4H-SiC in P63mc, Mg on Si's site next to a vacancy of C, 4H polytype, charge -1, spin 1/2, on the hexagonal site of C and the quasi-cubic site of Si, about Cs symmetry; PBEsol on HSE06 geometries; net spin on all the C atoms 0.28 electrons; net spin on all the Mg atoms 0.03 electrons; net spin on all the Si atoms 0.69 electrons